Calculations on Zn_Sn-N_O in tetragonal rutile tin dioxide (charge -2, spin 1/2, about C2v symmetry, nucleus: O with 2 Sn at 1.98 to 2.00 Å and 1 Zn at 2.14 Å, 2.95 Å from the atom with the most spin, mean of 4 alike) with r²SCAN on HSE06 geometries (remark: in a test radical the isotropic part was over 25% off the all-electron value) yield an a_iso(¹⁷O) of -0.84 MHz and an anisotropic part b of the ¹⁷O hyperfine interaction (A∥ = a_iso + 2b) of -1.55 MHz.

Calculations on Y_Hf-W_Hf in m-hafnium oxide (charge 0, spin 1/2, about C1 symmetry, nucleus: O with 1 W at 1.96 Å, 1 Hf at 2.04 Å and 1 Y at 2.19 Å, 1.96 Å from the atom with the most spin) with r²SCAN on HSE06 geometries (remark: in a test radical the isotropic part was over 25% off the all-electron value) yield an a_iso(¹⁷O) of -0.78 MHz and an anisotropic part b of the ¹⁷O hyperfine interaction (A∥ = a_iso + 2b) of -3.92 MHz.

With r²SCAN on HSE06 geometries, we obtain for Ga on Al's site next to a vacancy of O in theta-Al2O3 [C2/m] (charge -1, spin 1/2, on the Al site with 4 O at a mean 1.77 Å and the O site with 3 Al at a mean 1.79 Å, about C1 symmetry, nucleus: O with 3 Al at 1.88 to 1.94 Å and 1 Ga at 1.99 Å, 4.54 Å from the atom with the most spin) (remark: in a test radical the isotropic part was over 25% off the all-electron value) an a_iso(¹⁷O) of -67.8 MHz and an anisotropic part b of the ¹⁷O hyperfine interaction (A∥ = a_iso + 2b) of -6.67 MHz.

Calculations on Si on Zr's site next to Si on Zr's site in monoclinic ZrO2 [P21/c] (charge -1, spin 1/2, about C1 symmetry, nucleus: O with 4 Zr at 2.14 to 2.29 Å, 3.91 Å from the atom with the most spin) with DD-PBE0 on HSE06 geometries (remark: this charge is never the stable one) yield an a_iso(¹⁷O) of -2.11 MHz, an anisotropic part b of the ¹⁷O hyperfine interaction (A∥ = a_iso + 2b) of -3.73 MHz, an oxygen-17 quadrupole coupling constant (QCC) of -1.08 MHz and a spin density integrated over the atom's Voronoi cell of 0.042 electrons.

With DD-PBE0 on HSE06 geometries, we obtain for Si on Y's site next to interstitial H in cubic Y2O3 [Ia-3] (charge +1, spin 1/2, on the Y site with 6 O at a mean 2.28 Å, about C1 symmetry, nucleus: O with 1 Si at 1.67 Å and 3 Y at 2.36 to 2.54 Å, 1.67 Å from the atom with the most spin) (remark: this charge is never the stable one) an a_iso(¹⁷O) of -53.3 MHz, an anisotropic part b of the ¹⁷O hyperfine interaction (A∥ = a_iso + 2b) of -10.4 MHz, an oxygen-17 quadrupole coupling constant (QCC) of -3.08 MHz and a spin density integrated over the atom's Voronoi cell of 0.065 electrons.

With HSE06, we obtain for a C_O center in monoclinic gallium oxide (charge -1, spin 1/2, on the O site with 3 Ga at a mean 1.87 Å, about Cs symmetry, nucleus: O with 3 Ga at 1.87 to 1.94 Å, 3.06 Å from the atom with the most spin, mean of 2 alike) an a_iso(¹⁷O) of -7.18 MHz, an anisotropic part b of the ¹⁷O hyperfine interaction (A∥ = a_iso + 2b) of -2.25 MHz, an oxygen-17 quadrupole coupling constant (QCC) of 4.97 MHz, a quadrupole asymmetry parameter of 0.19, a spin density integrated over the atom's Voronoi cell of 0.012 electrons and a s-orbital spin population in the atom's PAW sphere of 0.001 electrons.

Calculations on Y_Zr-N_O in ZrSiO₄ (zirconium silicate) [I4₁/amd, #141] (charge 0, spin 1, about Cs symmetry, nucleus: O with 1 Si at 1.63 Å and 2 Zr at 2.15 to 2.30 Å, 2.6 Å from the atom with the most spin, mean of 2 alike) with PBEsol on HSE06 geometries yield an a_iso(¹⁷O) of -7.04 MHz, an anisotropic part b of the ¹⁷O hyperfine interaction (A∥ = a_iso + 2b) of -7.24 MHz, an oxygen-17 quadrupole coupling constant (QCC) of -2.06 MHz and a spin density integrated over the atom's Voronoi cell of 0.086 electrons.

With PBEsol on HSE06 geometries, we obtain for Vac_O-Sr_Hf in HfZrO₄ (HZO) [Pc, #7] (polar orthorhombic phase, Hf and Zr in alternate (001) planes, charge -1, spin 1/2, on the O site with 2 Hf and 1 Zr at a mean 2.11 Å, about C1 symmetry, nucleus: O with 2 Hf at 2.09 to 2.33 Å and 2 Zr at 2.16 to 2.24 Å, 2.24 Å from the atom with the most spin) an a_iso(¹⁷O) of -12.0 MHz, an anisotropic part b of the ¹⁷O hyperfine interaction (A∥ = a_iso + 2b) of -4.42 MHz and a spin density integrated over the atom's Voronoi cell of 0.074 electrons.

Calculations on Vac_Ge-Sb_Ge in rutile germanium dioxide [P4₂/mnm, #136] (charge -2, spin 1/2, about C1 symmetry, nucleus: O with 3 Ge at 1.88 to 1.93 Å, 2.47 Å from the atom with the most spin) with r²SCAN on HSE06 geometries (remark: in a test radical the isotropic part was over 25% off the all-electron value) yield an a_iso(¹⁷O) of -19.8 MHz and an anisotropic part b of the ¹⁷O hyperfine interaction (A∥ = a_iso + 2b) of -16.5 MHz.

With r²SCAN on HSE06 geometries, we obtain for N_O-N_O in B1 magnesium oxide (charge +2, spin 1, about D2h symmetry, nucleus: O with 6 Mg at 2.06 to 2.17 Å, 3.41 Å from the atom with the most spin, mean of 8 alike) (remark: in a test radical the isotropic part was over 25% off the all-electron value) an a_iso(¹⁷O) of -0.46 MHz and an anisotropic part b of the ¹⁷O hyperfine interaction (A∥ = a_iso + 2b) of -0.45 MHz.

Calculations on Ir on In's site in bixbyite In2O3 [Ia-3] (charge +1, spin 1/2, on the In site with 6 O at a mean 2.18 Å, about Ci symmetry, nucleus: O with 1 Ir at 2.01 Å and 3 In at 2.21 to 2.29 Å, 2.01 Å from the atom with the most spin, mean of 2 alike) with r²SCAN on HSE06 geometries (remark: in a test radical the isotropic part was over 25% off the all-electron value) yield an a_iso(¹⁷O) of -6.86 MHz and an anisotropic part b of the ¹⁷O hyperfine interaction (A∥ = a_iso + 2b) of -7.45 MHz.

With HSE06, we obtain for a Re_Ti center in rutile titanium dioxide (charge 0, spin 3/2, about D2h symmetry, nucleus: O with 3 Ti at 1.92 to 2.00 Å, 4.62 Å from the atom with the most spin, mean of 4 alike) an a_iso(¹⁷O) of -0.18 MHz, an anisotropic part b of the ¹⁷O hyperfine interaction (A∥ = a_iso + 2b) of -0.16 MHz, a spin density integrated over the atom's Voronoi cell of 0.001 electrons and a net p-electron spin within the atom's projector augmented-wave sphere of 0.001 electrons.